First-principles data

* Br6NaPb2Tl in R3: r²SCAN+rVV10 density of states effective mass for electrons 2.8 mₑ, effective DOS Nc (T = 300 K) 1.2e+20 cm⁻³, energy of the next conduction band above the lowest one 0.00 eV, effective mass (holes) 0.64 mₑ, hole density-of-states effective mass 0.61 mₑ, effective valence band density of states (300 K) 1.2e+19 cm⁻³
* AgCaSr in Pnma: r²SCAN optical reflectivity R at 450 nm 66 %, optical reflectivity R at 550 nm 74 %, optical reflectivity R at 633 nm 74 %, optical reflectivity R at 650 nm 75 %
* Cs4NaCe3Te8 in R-3m: r²SCAN+rVV10 maximum spin moment within an atomic sphere 0.66 μ_B
* Cs3Np2ScSe6 in C2/m: HSE06 theoretical minimum direct energy gap 1.66 eV
* CoFePtTa in Pmmm: r²SCAN elastic modulus c11 325 GPa, elastic modulus c12 169 GPa, elastic modulus c13 190 GPa, elastic modulus c22 425 GPa, elastic modulus c23 174 GPa, elastic modulus c33 357 GPa
* BrCl3Cu in P-1: r²SCAN+rVV10 CIE L* 48, a* 16, CIE b* -15, chroma in the CIE L*a*b* colour space 22
* La3O7Ti2 in Fmmm: r²SCAN+U formation energy from the elements -3.43 eV per atom
* CaCo2NSb in Cmcm: r²SCAN elastic modulus c11 140 GPa, elastic modulus c12 54.1 GPa, elastic modulus c13 57.9 GPa, elastic modulus c22 155 GPa, elastic modulus c23 62.0 GPa, elastic modulus c33 175 GPa
* Al2CrNi in P4/mmm: r²SCAN optical reflectivity R at 450 nm 46 %, optical reflectivity R at 550 nm 51 %, optical reflectivity R at 633 nm 52 %, optical reflectivity R at 650 nm 52 %
* AgAu2Ba2 in C2/m: r²SCAN Im ε_inter at ħω = 0.5 eV 52, Im ε_inter at ħω = 0.75 eV 37, Im ε_inter at ħω = 1 eV 24, Im ε_inter at ħω = 1.25 eV 19, Im ε_inter at ħω = 1.5 eV 17, Im ε_inter at ħω = 2 eV 11
* CuHfPtRh in Pmmm: r²SCAN absorption cross section per unit volume of a small sphere in water from 400 to 700 nm 7.6 μm²/μm³, absorption cross section per unit volume of a small sphere in water from 700 to 1350 nm 1.8 μm²/μm³
* C6H8Cl2O4Pb2 in P21/c: r²SCAN+rVV10 shifted to the HSE06 gap direct absorption edge (α = 1 μm⁻¹) 5.10 eV, theoretical blueshift of the absorption onset from the bandgap 0.15 eV, direct absorption edge (α = 10 μm⁻¹) 5.19 eV, absorption coefficient at 589 nm from direct transitions 0.00 per μm, theoretical maximum power conversion efficiency of a 0.5 μm thick solar cell from direct absorption 0.0 %
* Br6InK2Mn in P-1: r²SCAN+U+rVV10 formation energy from the elements -1.42 eV per atom
* Pd7Ta in I4/mmm: r²SCAN volume 15.1 Å³/atom
* CdKN3O6 in R3: r²SCAN 2p orbital population per O atom (occupied states) 4.5, centroid of the occupied O 2p PDOS (E_VBM = 0) -4.30 eV
* Zr6NiSb2 in P-62m: r²SCAN volume 21.4 Å³/atom
* Li4Ca3Si2N6 in C2/m: r²SCAN splitting of the top two valence bands 0.21 eV
* Ca4Ga2Sn5 in P2/m: r²SCAN average Ca Bader charge 1.31 e, average Ga Bader charge -0.70 e, average Sn Bader charge -0.77 e
* Dy2InPd2 in P4/mbm: r²SCAN (remark: metallic, and in good metals electrons carry most of the heat) Wiedemann–Franz estimate of κe at T = 300 K 21 W m-1 K-1, B/G 2.59, longitudinal sound velocity 3.79 km/s, vt 1.91 km/s, mean sound speed 2.14 km/s, Debye temperature TD 229 K, minimal lattice thermal conductivity (k_min) 0.54 W m-1 K-1
* CsSbSe2 in P21/c: r²SCAN+rVV10 splitting of the top two valence bands 0.00 eV
* Pd8Ga2P in C2/m: r²SCAN Im ε_inter at ħω = 0.5 eV 77, Im ε_inter at ħω = 0.75 eV 55, Im ε_inter at ħω = 1 eV 33, Im ε_inter at ħω = 1.25 eV 28, Im ε_inter at ħω = 1.5 eV 24, Im ε_inter at ħω = 2 eV 19
* CrGeKS3 in P21/m: r²SCAN electron band mass 1.10 mₑ
* CuF6FeNi in P42nm: r²SCAN+U compression modulus 120 GPa
* NiSbO2I in P21/m: HSE06 theoretical band gap 2.11 eV